Simulation summary

We ran harmonic transition-state theory on r2SCAN+rVV10//rev-vdW-DF2 on the reaction Mo(PhEt)2* → Mo(cyclo[C(CHCH3)CHCHCHCHCH])(PhEt)* + H* on Mo(321) precovered with 7.8 O per nm² (1.67 nm² cell, PhEt: ethylbenzene) (remark: the same calculation in rev-vdW-DF2 missed its lab check on clean surfaces' barriers; a pose with a barely broken bond is lower; an adsorbate's ring lies on the surface, and has nearly left its metal; an adsorbed state may be short-lived; may be too fast, as any rise to the separated fragments isn't counted) and found that its log10 of the forward rate constant in s⁻¹ at 200 °C is 7.9, its log10 of the forward rate constant in s⁻¹ at 300 °C is 8.7 and its log10 of the forward rate constant in s⁻¹ at 400 °C is 9.2.

We ran harmonic transition-state theory on rev-vdW-DF2 on the reaction Al(CH3CH(CH2)CH3)2(Cp)* → Al(CH3CH(CH2)CH3)2* + (Cp)* on Al/Ir-terminated IrAl(110) (remark: this method missed its lab check on barriers; an adsorbate's ring lies on the surface, and has nearly left its metal) and found that its log10 of the forward rate constant in s⁻¹ at 200 °C is 10.4, its log10 of the forward rate constant in s⁻¹ at 300 °C is 11.0 and its log10 of the forward rate constant in s⁻¹ at 400 °C is 11.4.

We ran harmonic transition-state theory on rev-vdW-DF2 on the elementary step Ru(acac)2(CO)2(ads) → Ru(acac)(CO)2(ads) + acac(ads) on CH3-precovered Ru(0001) (5.0 CH3/nm²) (1.59 nm² cell, acac: acetylacetonate) (remark: this method missed its lab check on clean surfaces' barriers; may be too fast, as any rise to the separated fragments isn't counted) and found that its log10 of the forward rate constant in s⁻¹ at 200 °C is -1.2, its log10 of the forward rate constant in s⁻¹ at 300 °C is 1.5 and its log10 of the forward rate constant in s⁻¹ at 400 °C is 3.3.

We ran harmonic transition-state theory on rev-vdW-DF2 on the reaction W((CH3)3CN)2(N(CH3)2)2* → W(CH3C(CH2)(CH3)N)((CH3)3CN)(N(CH3)2)2* + H* on Si-terminated tetragonal WSi2(112) (remark: this method missed its lab check on barriers) and found that its log10 of the forward rate constant in s⁻¹ at 200 °C is -3.8, its log10 of the forward rate constant in s⁻¹ at 300 °C is -0.9, its log10 of the forward rate constant in s⁻¹ at 400 °C is 1.2, its log10 of the reverse rate constant in s⁻¹ at 300 °C, per site at unit coverages is -5.8 and its log₁₀ of the surface reaction probability per collision from the gas phase at 300 °C is 0.0.

We ran harmonic transition-state theory on optB88-vdW//rev-vdW-DF2 on the elementary step Hf(NH2)Br3* → Hf(NH)Br3* + H* at the Hf/N-terminated (100) surface of HfN (remark: the same calculation in rev-vdW-DF2 missed its lab check on barriers) and found that its log10 of the forward rate constant in s⁻¹ at 200 °C is 0.3, its log10 of the forward rate constant in s⁻¹ at 300 °C is 2.5, its log10 of the forward rate constant in s⁻¹ at 400 °C is 4.1 and its log10 of the reverse rate constant in s⁻¹ at 300 °C, per site at unit coverages is -2.7.

When the reaction AlI* → Al* + I* on Al-terminated NiAl(100) is calculated with harmonic transition-state theory on optB88-vdW//rev-vdW-DF2 (remark: the same calculation in rev-vdW-DF2 missed its lab check on barriers), the log10 of the forward rate constant in s⁻¹ at 200 °C is 9.5, the log10 of the forward rate constant in s⁻¹ at 300 °C is 10.0, the log10 of the forward rate constant in s⁻¹ at 400 °C is 10.3, the log10 of the reverse rate constant in s⁻¹ at 300 °C, per site at unit coverages is 6.1 and the log₁₀ of the surface reaction probability per collision from the gas phase at 300 °C is 0.0.

When CCCO(a) → C2(a) + CO(a) on the rhodium (100) surface is calculated with harmonic transition-state theory on r2SCAN+rVV10//rev-vdW-DF2 (remark: the same calculation in rev-vdW-DF2 missed its lab check on barriers), the log10 of the forward rate constant in s⁻¹ at 200 °C is 7.2, the log10 of the forward rate constant in s⁻¹ at 300 °C is 8.3, the log10 of the forward rate constant in s⁻¹ at 400 °C is 9.1 and the log10 of the reverse rate constant in s⁻¹ at 300 °C, per site at unit coverages is 2.6.

We ran harmonic transition-state theory on r2SCAN+rVV10//rev-vdW-DF2 on the reaction ZrF4* + AlI3* → AlFI3* + ZrF3* on Al-terminated D023-ZrAl3(110) (remark: the same calculation in rev-vdW-DF2 missed its lab check on barriers; close to its periodic image, so may depend on the cell's size; further bonds break past the saddle) and found that its log10(k_f/s⁻¹) at 200 °C, per site at unit coverages is -2.2, its log10(k_f/s⁻¹) at 300 °C, per site at unit coverages is 0.7, its log10(k_f/s⁻¹) at 400 °C, per site at unit coverages is 2.7 and its log10 of the reverse rate constant in s⁻¹ at 300 °C, per site at unit coverages is 13.1.

We ran harmonic transition-state theory on rev-vdW-DF2 on CF3C(O)2CHC(CF3)O* → hfac* + O* over iridium(100) (hfac: hexafluoroacetylacetonate) (remark: this method missed its lab check on barriers) and found that its log10 of the forward rate constant in s⁻¹ at 200 °C is 9.3, its log10 of the forward rate constant in s⁻¹ at 300 °C is 9.8, its log10 of the forward rate constant in s⁻¹ at 400 °C is 10.2 and its log10 of the reverse rate constant in s⁻¹ at 300 °C, per site at unit coverages is 3.6.

We ran harmonic transition-state theory on optB88-vdW//rev-vdW-DF2 on PF_ads → F_ads + P_ads on Ni/Si-terminated NiSi(010), indices referred to axes b < a < c (remark: the same calculation in rev-vdW-DF2 missed its lab check on barriers) and found that its log10 of the forward rate constant in s⁻¹ at 200 °C is 6.0, its log10 of the forward rate constant in s⁻¹ at 300 °C is 7.2, its log10 of the forward rate constant in s⁻¹ at 400 °C is 8.1 and its log10 of the reverse rate constant in s⁻¹ at 300 °C, per site at unit coverages is -5.0.

We ran harmonic transition-state theory on optB88-vdW//rev-vdW-DF2 on the reaction SiH2SiH2* → 2 SiH2* on Co/Si-terminated CoSi2(110) (remark: the same calculation in rev-vdW-DF2 missed its lab check on barriers; the saddle has no imaginary mode on a rigid slab; the barrier may be far too high, as the path may not begin at the reactant's lowest pose) and found that its log10 of the forward rate constant in s⁻¹ at 200 °C is 4.4, its log10 of the forward rate constant in s⁻¹ at 300 °C is 6.0, its log10 of the forward rate constant in s⁻¹ at 400 °C is 7.1 and its log10 of the reverse rate constant in s⁻¹ at 300 °C, per site at unit coverages is 10.1.

When the reaction SiH2SiH2* → 2 SiH2* on Ni-terminated δ-Ni2Si(100) (axes b < a < c) precovered with 13.4 Si per nm² (1.05 nm² cell) is calculated with harmonic transition-state theory on optB88-vdW//rev-vdW-DF2 (remark: the same calculation in rev-vdW-DF2 missed its lab check on clean surfaces' barriers; the surface itself rearranges; the barrier may be too high, as the path starts above the reactants' lowest state; the saddle has no imaginary mode on a rigid slab), the log10 of the forward rate constant in s⁻¹ at 200 °C is 1.9, the log10 of the forward rate constant in s⁻¹ at 300 °C is 3.7 and the log10 of the forward rate constant in s⁻¹ at 400 °C is 5.0.

We ran harmonic transition-state theory on rev-vdW-DF2 on the reaction Ti(CH3)2Cp2* → Ti(CH3)2(Cp)* + (Cp)* on Si-terminated C54-TiSi2(111) precovered with 8.8 Cl per nm² (1.82 nm² cell) (remark: this method missed its lab check on clean surfaces' barriers; the surface itself rearranges; the layer rearranges into a lower form than its reference; the barrier may be far too high, as the path may not begin at the reactant's lowest pose; counts from the reactant's rearranged layer; the top may be too high, as its layer is in a higher form than the reactant's; may include a further rebuilding of the surface; a lower path may have been missed; only an estimate, as no saddle converged; may be too fast, as any rise to the separated fragments isn't counted) and found that its log10 of the forward rate constant in s⁻¹ at 200 °C is -6.9, its log10 of the forward rate constant in s⁻¹ at 300 °C is -3.4 and its log10 of the forward rate constant in s⁻¹ at 400 °C is -0.9.

We ran harmonic transition-state theory on optB88-vdW//rev-vdW-DF2 on AlH2I* → AlHI* + H* on Al/Cu-terminated η2-CuAl(001) (axes b < c < a) (remark: the same calculation in rev-vdW-DF2 missed its lab check on barriers; a lower path, on which other bonds change too, may exist; the barrier may be too low, as DFT didn't follow the whole path) and found that its log10 of the forward rate constant in s⁻¹ at 200 °C is 4.9, its log10 of the forward rate constant in s⁻¹ at 300 °C is 6.4, its log10 of the forward rate constant in s⁻¹ at 400 °C is 7.4, its log10 of the reverse rate constant in s⁻¹ at 300 °C, per site at unit coverages is 6.6 and its log₁₀ of the surface reaction probability per collision from the gas phase at 300 °C is 0.0.

When the reaction CH3CHCH2* → CH3CCH2* + H* on Si/Ti-terminated Ti5Si3(0001) is calculated with harmonic transition-state theory on rev-vdW-DF2 (remark: this method missed its lab check on barriers; the program warned about an electronic state), the log10 of the forward rate constant in s⁻¹ at 200 °C is 7.2, the log10 of the forward rate constant in s⁻¹ at 300 °C is 8.2, the log10 of the forward rate constant in s⁻¹ at 400 °C is 8.9, the log10 of the reverse rate constant in s⁻¹ at 300 °C, per site at unit coverages is -3.2 and the log₁₀ of the surface reaction probability per collision from the gas phase at 300 °C is 0.0.

When the reaction H2* + Br* → HBr* + H* on Sc/Si-terminated ScSi(010) (axes c < a < b) is calculated with harmonic transition-state theory on RPBE//rev-vdW-DF2 (remark: probably too high; no saddle, and the path may rise further), the log10(k_f/s⁻¹) at 200 °C, per site at unit coverages is -9.3, the log10(k_f/s⁻¹) at 300 °C, per site at unit coverages is -5.6 and the log10(k_f/s⁻¹) at 400 °C, per site at unit coverages is -2.9.